With PBEsol, we obtain for BaSc2B2O7 in #155 a G_VRH of 16.05 GPa, a VRH Young's modulus of 44.94 GPa, an elastic tensor component C11 of 115.5 GPa, an elastic tensor component C12 of 55.33 GPa, an elastic tensor component C13 of 59.10 GPa and an elastic tensor component C33 of 100.3 GPa.
With PET-OMat-S (machine-learned potential), we obtain for Tl2VCS in #187 a G_VRH of 25.08 GPa, a VRH Young's modulus of 66.26 GPa, an elastic tensor component C11 of 116.4 GPa, an elastic tensor component C12 of 65.52 GPa, an elastic tensor component C13 of 19.24 GPa and an elastic tensor component C33 of 119.7 GPa.
Calculations on ZrTaC2 in #123 with PET-OMAD-S (machine-learned potential) yield a G_VRH of 161.9 GPa, a VRH Young's modulus of 402.7 GPa, a formation energy referenced to the Fm-3m phases of TaC and ZrC of -39.68 meV/atom, a Hill-averaged Poisson ratio of 0.244, a longitudinal wave velocity of the polycrystalline aggregate of 6.743 km s⁻¹ and a transverse sound velocity vt of the polycrystalline aggregate of 3.925 km s⁻¹.
Calculations on Li4Se3S in P3m1 with PET-OMat-S (machine-learned potential) yield a G_VRH of 13.91 GPa, a VRH Young's modulus of 36.55 GPa, a highest Γ-point phonon frequency of the simulation cell of 330.1 cm-1, a formation energy referenced to the P63/mmc phases of LiS and LiSe of 8.400 meV/atom, a Hill-averaged Poisson ratio of 0.314 and a longitudinal wave velocity of the polycrystalline aggregate of 3.945 km s⁻¹.
Calculations on TiSiC2 in P63mc with PET-OMat-S+D3(BJ) (machine-learned potential) yield a G_VRH of 77.12 GPa, a VRH Young's modulus of 203.1 GPa, an elastic tensor component C11 of 334.9 GPa, an elastic tensor component C12 of 110.2 GPa, an elastic tensor component C13 of 129.7 GPa and an elastic tensor component C33 of 262.6 GPa.
Calculations on OsFeNi2B4 in #6 with PET-OMat-S (machine-learned potential) yield a G_VRH of 110.2 GPa, a VRH Young's modulus of 291.3 GPa and a highest Γ-point phonon frequency of the simulation cell of 709.1 cm-1.
Calculations on Cd3ZnSe2Te2 in #35 with PET-MAD-S 1.6 (machine-learned potential) yield a G_VRH of 16.95 GPa, a VRH Young's modulus of 45.10 GPa, a Hill-averaged Poisson ratio of 0.330, a longitudinal wave velocity of the polycrystalline aggregate of 3.458 km s⁻¹, a transverse sound velocity vt of the polycrystalline aggregate of 1.740 km s⁻¹ and a θD from elastic constants of 186.4 K.
Calculations on HfZrAs4 in #31 with PET-OMat-S (machine-learned potential) yield a G_VRH of 66.44 GPa and a VRH Young's modulus of 166.2 GPa.
With MACE-MPA-0 (machine-learned potential), we obtain for Nb2Si3C5 in #160 a G_VRH of 79.82 GPa, a VRH Young's modulus of 207.7 GPa, an elastic tensor component C11 of 301.6 GPa, an elastic tensor component C12 of 116.3 GPa, an elastic tensor component C13 of 118.7 GPa and an elastic tensor component C33 of 258.6 GPa.
With SevenNet-0 (machine-learned potential), we obtain for V2AlGaO6 in #146 a G_VRH of 46.07 GPa, a VRH Young's modulus of 127.9 GPa, a highest Γ-point phonon frequency of the simulation cell of 598.7 cm-1, a formation energy referenced to the R-3 phases of VAlO3 and VGaO3 of 0.821 meV/atom, a Hill-averaged Poisson ratio of 0.389 and a longitudinal wave velocity of the polycrystalline aggregate of 7.207 km s⁻¹.
With PET-OMAD-S (machine-learned potential), we obtain for Ga2Al2Se5S in Cm a G_VRH of 23.57 GPa, a VRH Young's modulus of 61.45 GPa, a highest Γ-point phonon frequency of the simulation cell of 426.6 cm-1, a formation energy referenced to the Cm phases of GaAlS3 and GaAlSe3 of 3.409 meV/atom, a Hill-averaged Poisson ratio of 0.304 and a longitudinal wave velocity of the polycrystalline aggregate of 4.181 km s⁻¹.
Calculations on BiSbTe3 in P2/m with PBE+D3(BJ) yield a G_VRH of 24.02 GPa and a VRH Young's modulus of 59.45 GPa.